Computed values

1. titanium copper oxide (Ti$_4$Cu$_2$O) (Fd$\bar{3}$m), Cr atom occupying a Ti lattice site (6-fold site), 1 out of 16: r2SCAN a-axis length 11.36 Å, average bond length at the dopant site (6 nearest neighbors) 2.445 Å, relative variation of the volume per atom -0.678 %
2. scandium hafnium niobium oxide (ScHf$_2$NbO$_8$) (C2): HSE06 a-axis length 5.032 Å, length of lattice vector c 10.37 Å
3. Mg-Pd-Au compound MgPd$_2$Au$_5$ (Pbam): r2SCAN a-axis length 5.741 Å, lattice parameter b 11.48 Å, length of lattice vector c 4.044 Å
4. CaGe2O5 (Pbam), Sn substituting for Ca, 1 in 4: HSE06 a-axis length 7.407 Å, lattice parameter b 8.292 Å, length of lattice vector c 5.755 Å, average bond length at the dopant site (8 nearest neighbors) 2.507 Å, relative variation of the volume per atom 1.751 %
5. Ru-Rh compound Ru$_3$Rh (P6$_3$/mmc): r2SCAN a-axis length 5.407 Å, length of lattice vector c 4.275 Å
6. Ti-Zn compound TiZn$_6$ (R$\bar{3}$m): r2SCAN a-axis length 4.197 Å, length of lattice vector c 20.83 Å
7. Ge5SiC (Imm2), In substituting for Ge (site 7 of 10), 5% In: r2SCAN a-axis length 3.735 Å, lattice parameter b 3.745 Å, length of lattice vector c 38.20 Å, average bond length at the dopant site (4 nearest neighbors) 2.542 Å, relative variation of the volume per atom 1.708 %
8. Y-V-Fe compound YV$_4$Fe$_8$ (I4/mmm), Ti atom occupying a vanadium lattice site, 1 out of 8: PBEsol (remark: doubtful) a-axis length 8.333 Å, length of lattice vector c 4.640 Å, average bond length at the dopant site (14 nearest neighbors) 2.689 Å, relative variation of the volume per atom 0.798 %
9. cubic double perovskite Sr$_2$AlNbO$_6$, Hg atom occupying an Al lattice site, 1 out of 4: r2SCAN a-axis length 7.902 Å, average bond length at the dopant site (6 nearest neighbors) 2.136 Å, relative variation of the volume per atom 4.497 %
10. copper vanadium oxide (Cu$_3$V$_2$O$_8$) (P2$_1$/c), Ag atom occupying a Cu lattice site (site 2 of 2), 1 out of 6: r2SCAN (remark: not the ground state) a-axis length 6.298 Å, lattice parameter b 7.981 Å, length of lattice vector c 6.537 Å, average bond length at the dopant site (4 nearest neighbors) 2.114 Å, relative variation of the volume per atom 3.606 %
11. calcium rhodium oxide (CaRh$_3$O$_4$) (Pm$\bar{3}$n), N atom occupying an O lattice site, 1 out of 16: r2SCAN a-axis length 5.684 Å, average bond length at the dopant site (3 nearest neighbors) 1.882 Å, relative variation of the volume per atom 0.073 %
12. YAlCO (P6$_3$mc), As atom occupying a C lattice site, 1 out of 8: r2SCAN a-axis length 3.501 Å, length of lattice vector c 10.43 Å, average bond length at the dopant site (3 nearest neighbors) 2.407 Å, relative variation of the volume per atom 3.419 %
13. PtAg3 (P-6m2): r2SCAN a-axis length 2.828 Å, length of lattice vector c 9.563 Å
14. Ti-Mo-Ga compound Ti$_3$MoGa$_2$ (Cmmm): r2SCAN a-axis length 4.293 Å, lattice parameter b 12.95 Å, length of lattice vector c 3.371 Å, crystal density 6.717 g/cc, average nearest-neighbor distance 2.689 Å, minimum nearest-neighbour distance 2.648 Å
15. Ta-Co-Al compound Ta$_4$CoAl (P4/mcc): r2SCAN a-axis length 6.249 Å, length of lattice vector c 5.025 Å
16. titanium germanide (Ti$_5$Ge$_3$) (P$\bar{3}$1m), Ga atom occupying a Ge lattice site, 1 out of 18: r2SCAN a-axis length 7.550 Å, length of lattice vector c 5.199 Å, average bond length at the dopant site (11 nearest neighbors) 2.761 Å, relative variation of the volume per atom 0.105 %
17. GeSi$_5$ (C222): r2SCAN a-axis length 5.476 Å, lattice parameter b 16.43 Å, length of lattice vector c 5.476 Å
18. zirconium nickel silicide (ZrNi$_2$Si$_2$) (I4/mmm), Al atom occupying a Ni lattice site, 1 out of 10: r2SCAN a-axis length 3.737 Å, length of lattice vector c 9.838 Å, average bond length at the dopant site (4 nearest neighbors) 2.413 Å, relative variation of the volume per atom 1.337 %
19. calcium palladium aluminum silicide (CaPdAlSi$_2$) (I$\bar{4}$m2): r2SCAN a-axis length 4.081 Å, length of lattice vector c 10.53 Å, crystal density 4.350 g/cc, average nearest-neighbor distance 2.564 Å, minimum nearest-neighbour distance 2.345 Å
20. Sr$_2$MnTe$_2$F$_2$ (P$\bar{4}$m2), Cu atom occupying a Mn lattice site, 1 out of 4: r2SCAN a-axis length 4.227 Å, length of lattice vector c 9.502 Å, average bond length at the dopant site (4 nearest neighbors) 2.632 Å, relative variation of the volume per atom -1.379 %
21. UOS (P4/nmm): PBEsol a-axis length 3.740 Å, length of lattice vector c 6.619 Å, crystal density 10.26 g/cc, average nearest-neighbor distance 2.486 Å, minimum nearest-neighbour distance 2.301 Å; vs measured: a = 3.84, c = 6.68 Å (tetragonal), density = 9.644 g/cm³ (tetragonal)
22. ZrMoS$_2$Te$_2$ (P3m1): r2SCAN+rVV10 a-axis length 3.546 Å, length of lattice vector c 13.21 Å
23. beta-As$_2$Te$_3$, P atom occupying a Te lattice site (6-fold site), 1 out of 21: r2SCAN+D3(BJ) a-axis length 4.012 Å, length of lattice vector c 29.89 Å, average bond length at the dopant site (6 nearest neighbors) 2.819 Å, relative variation of the volume per atom -1.218 %
24. Cu2CdGeTe4 (I-42m), Cr substituting for Cu, 1 in 8: r2SCAN a-axis length 6.212 Å, length of lattice vector c 12.07 Å, average bond length at the dopant site (4 nearest neighbors) 2.705 Å, relative variation of the volume per atom 1.580 %
25. wurtzite SiC, Pb atom occupying a Si lattice site, 6.25% Pb-doped: HSE06 a-axis length 3.107 Å, length of lattice vector c 5.102 Å, average bond length at the dopant site (4 nearest neighbors) 2.159 Å, relative variation of the volume per atom 3.667 %
26. AgNO3 (P21212): HSE06 a-axis length 4.041 Å, lattice parameter b 6.716 Å, length of lattice vector c 5.207 Å, crystal density 3.992 g/cc, average nearest-neighbor distance 1.481 Å, minimum nearest-neighbour distance 1.241 Å; vs measured: AgNO3 (orthorhombic, Pbca): density = 4352 kg/m³, or 4.352 g/cm³ (293 K)
27. beryllium cadmium sulfide (BeCd$_4$S$_5$) (I$\bar{4}$): HSE06 a-axis length 8.935 Å, length of lattice vector c 5.692 Å, crystal density 4.524 g/cc, average nearest-neighbor distance 2.333 Å, average distance from Cd to its 4 nearest neighbors 2.546 Å
28. zirconium lead oxide (ZrPbO$_4$) (C2/c): r2SCAN a-axis length 7.365 Å, lattice parameter b 10.76 Å, length of lattice vector c 5.208 Å
29. wurtzite GaP (P6$_3$mc), Cl atom occupying a P lattice site, 1 out of 18: r2SCAN a-axis length 3.874 Å, length of lattice vector c 6.326 Å, average bond length at the dopant site (4 nearest neighbors) 2.653 Å, relative variation of the volume per atom 1.503 %
30. MgVF6 (R-3): r2SCAN a-axis length 5.111 Å, length of lattice vector c 13.29 Å
31. GeS$_2$ (P4$_2$/nmc), Ti atom occupying a Ge lattice site, 1 out of 8: HSE06+D3 a-axis length 3.493 Å, length of lattice vector c 11.45 Å, average bond length at the dopant site (4 nearest neighbors) 2.259 Å, relative variation of the volume per atom 1.195 %
32. TaTe$_2$Br$_2$ (C2/m): PBEsol a-axis length 6.638 Å, lattice parameter b 12.31 Å, length of lattice vector c 7.417 Å, crystal density 7.234 g/cc, average nearest-neighbor distance 2.730 Å, ∠(a, c) of the conventional cell 115.5 °